{"compound": "the reaction MoO2Br2* → MoO2Br* + Br* on Si-terminated tetragonal MoSi2(112) precovered with 6.5 Br per nm²", "system": "1.24 nm² cell", "method": "harmonic transition-state theory on r²SCAN+rVV10//rev-vdW-DF2", "remark": "the same calculation in rev-vdW-DF2 missed its lab check on clean surfaces' barriers; the layer has a lower arrangement that the search missed; the surface itself rearranges; no saddle, and the path may rise further; may be too fast, as any rise to the separated fragments isn't counted", "log10 of the reactive uptake coefficient at 300 °C, excluding site blocking by the layer": 0.0}
{"compound": "shorted capacitor of polar (Pca21) Hf0.5Zr0.5O2 (001) on Ti-ended TiN(111) and under Ta(110)", "system": "8 cation planes thick, ordered alloy, rock-salt TiN and bcc Ta strained to fit the film, abrupt single-domain model, polarization counted from cubic fluorite", "method": "RPBE on r²SCAN+rVV10 geometries", "remark": "not checked against measurements", "difference in average electron barrier height of the two interfaces (polarization up minus down) [eV]": 0.58, "[E(P↑) − E(P↓)]/A [J/m²]": -0.41}
{"compound": "HfSiO4 (hafnium silicate)", "space_group": "I4_1/amd, #141", "system": "Co_Hf center, charge +1, spin 3, about C1 symmetry, nucleus: O with 1 Si at 1.63 Å, 1 Co at 1.97 Å and 1 Hf at 2.25 Å, 1.97 Å from the atom with the most spin", "method": "PBEsol on HSE06 geometries", "remark": "a lower, rearranged state exists; the ground state is unsure", "a_iso(¹⁷O) [MHz]": -12.9, "¹⁷O dipolar hyperfine coupling T (A∥ = a_iso + 2T) [MHz]": 2.51, "net spin within the atom's Voronoi cell [electrons]": 0.186}
{"compound": "SiMe3Cl adsorbed on 4H-SiC(000-1), with one H on each top C atom", "system": "molecular adsorption, coverage 1.02 nm⁻²", "method": "r²SCAN+rVV10", "Q_Bader(adsorbate), net [e]": -0.01, "vacuum level shift ΔE_vac due to adsorption [eV]": -0.27}
{"compound": "the gas-phase dissociative electron attachment e⁻ + Hf(CF3)(NMe2)3 → Hf(CF3)(NMe2)2⁻ + NMe2", "method": "r²SCAN-D4//ωB97X-D3(BJ)", "remark": "not checked against measurements", "thermochemical threshold at 0 K [eV]": 3.70}
{"compound": "Co diffusion along the coherent interface of Cu(111) with two sheets of h-BN", "system": "1:1 coincidence cell, rotation angle 0°, BN strained by 0.7% and 0.7%", "method": "r²SCAN+rVV10", "remark": "the same calculation in r2SCAN missed its lab check; an idealized interface", "energy of the segregated solute minus that at its most stable site in bulk Cu [eV]": 0.01}
{"compound": "(10-14) FeCl2", "system": "reaction Fe* + Cl* + HI(g) → FeI* + HCl(g) at a top Fe atom (originally bonded to 5 Cl), 1.50 nm² surface cell", "method": "rev-vdW-DF2//r²SCAN+rVV10", "remark": "not checked against measurements; its electronic state is in doubt", "reaction energy for uptake of the ligand [eV]": -0.15}
{"compound": "Ru(0001) with no preadsorbed species", "system": "band of the C-H stretch of CH bonded to two C and Ru (4 modes per cell) at the reacting site before the step C5H5* + H* → CpH (earlier: CpH dissociates at a bond to H), cell area 1.0 nm²", "method": "r²SCAN+rVV10", "remark": "such values missed their lab check in r2SCAN+rVV10", "intensity-weighted harmonic frequency ΣI_iω_i/ΣI_i [cm^-1]": 3169, "anharmonic wavenumber ν̃_anh (Morse approximation) [cm^-1]": 3039, "harmonic wavenumber with deuterium substituted for hydrogen [cm^-1]": 2343}
{"compound": "amorphous Ga-Zn mixed oxide with a molar Ga-to-Zn ratio of 1:1", "system": "O atom (bonded to 1 Ga and 2 Zn; to 2 Ga and 2 Zn without the defect; 1.90 Å from the defect) at an O vacancy (charge +2; the missing O was bonded to 2 Ga and 1 Zn; nearest metals Ga at 1.9 Å, Zn at 2.0 Å, Ga at 2.7 Å, Ga at 3.3 Å and Zn at 3.4 Å)", "method": "HSE06 on r²SCAN geometries", "remark": "such values missed their lab check; a learned potential made the glass", "oxygen-17 quadrupolar coupling C_Q [MHz]": 2.82}
{"compound": "amorphous Ga-Zn mixed oxide with a molar Ga-to-Zn ratio of 2:1", "system": "O atom (bonded to 2 Ga and 1 Zn; 2.68 Å from the defect) at an O vacancy holding one H (charge -1; as H on metal; the missing O was bonded to 3 Ga; nearest metals Ga at 1.5 Å, Ga at 2.0 Å, Zn at 2.7 Å, Ga at 2.8 Å and Zn at 3.4 Å)", "method": "HSE06 on r²SCAN geometries", "remark": "such values missed their lab check; a learned potential made the glass; metals trap two of the electrons", "oxygen-17 quadrupolar coupling C_Q [MHz]": 5.37}
{"compound": "rhombohedral LaAlO3", "space_group": "R-3c", "system": "interstitial N", "method": "DFT-HSE06", "remark": "a lower state may be missing; r2SCAN misplaces the host's 4f levels; the host's gap may be too narrow; this method missed its lab check", "charge-state transition level (3+/2+) referenced to the VBM [eV]": 1.22, "charge-state transition level (3+/2+) under the CBM [eV]": 4.26, "charge-state transition level (2+/0) referenced to the VBM [eV]": 1.83, "charge-state transition level (2+/0) under the CBM [eV]": 3.65, "charge-state transition level (0/1−) referenced to the VBM [eV]": 2.67, "charge-state transition level (0/1−) under the CBM [eV]": 2.81}
{"compound": "NiSi(010) surface step SiI4(ad) → SiI3(ad) + I(ad) (Ni/Si-terminated, cell edges b < a < c)", "method": "harmonic transition-state theory on rev-vdW-DF2", "remark": "this method missed its lab check on barriers; an adsorbate has partly split; it probably has a faster way to split; an earlier saddle may be higher; a reactant or product has no intact minimum", "base-10 logarithm of the per-site reverse rate constant in s⁻¹ at 300 °C and unit coverages": 10.0}
{"compound": "vacancy on the Si site with added H near the Si4O5N2/Si(001) interface", "system": "3.4 Å deep in Si, measured from interface 1", "method": "HISS", "remark": "one site in one model; one charge is only metastable; the same calculation in HSE06 missed its lab check", "thermodynamic transition level ε(-1/-2) relative to the Si valence band maximum [eV]": 1.60}
{"compound": "Al(acac)I2 adsorbed on Al/Cu-terminated θ-CuAl2(101)", "system": "acac: acetylacetonate", "method": "rev-vdW-DF2", "remark": "some starts fell apart, so it may be short-lived", "minimum adsorbate–surface C–Cu distance [angstrom]": 2.07, "minimum adsorbate–surface O–Al distance [angstrom]": 1.87, "d_max(C-C) within the adsorbate [angstrom]": 1.52, "max. Al-O bond length (adsorbate) [angstrom]": 1.86, "max. C-O bond length (adsorbate) [angstrom]": 1.51, "max. Al-I bond length (adsorbate) [angstrom]": 2.54}
{"compound": "monoclinic hafnia", "space_group": "P2_1/c, #14", "system": "Sn_Hf-C_O associate, on O bonded to 3 Hf at 2.08 Å on average, magnetization 1 μB per cell at charge +1 and 2 μB per cell at charge 0", "method": "DFT-HSE06", "remark": "one charge is never the lowest (negative U); the spin is unsure; one vibration describes it poorly; from an extrapolated curve; such barriers missed their lab check, and real ones can be far lower", "classical electron capture barrier at charge +1 from the configuration coordinate diagram [eV]": 0.44, "Marcus electron-capture barrier, q = +1 [eV]": 0.04}
{"compound": "alpha-gallium nitride", "system": "H_i-S_N associate, μ_tot(q = +1) = 1 μB, μ_tot(q = 0) = 0 μB, q = +1 in a metastable atomic configuration", "method": "DFT-HSE06", "remark": "one charge is never the lowest (negative U); the pair isn't bound at some charges; such values missed their lab check", "ΔE_rel at q = +1, initial geometry q = 0 [eV]": 0.80, "Huang–Rhys factor S for relaxation in charge state +1 from the geometry of charge state 0": 18, "ħΩ (charge +1, +1/0 configuration coordinate) [meV]": 40, "ΔE_rel at q = 0, initial geometry q = +1 [eV]": 1.08, "Huang–Rhys factor S for relaxation in charge state 0 from the geometry of charge state +1": 20, "ħΩ (charge 0, +1/0 configuration coordinate) [meV]": 51}